Simulation summary

r2SCAN predicts that Ba3NiO4 (space group R3c) (remark: the magnetic order is undecided) has a maximum atomic magnetic moment μ_max of 1.36 μ_B, a Js of 0.16 T and a min(E_non-FM) − EFM of 0.0 meV per magnetic atom. r2SCAN predicts that Ti5La4Si4O22 (space group #12) (remark: the magnetic order is undecided) has a maximum atomic magnetic moment μ_max of 0.68 μ_B, a Js of 0.00 T and a min(E_non-FM) − EFM of -13 meV per magnetic atom.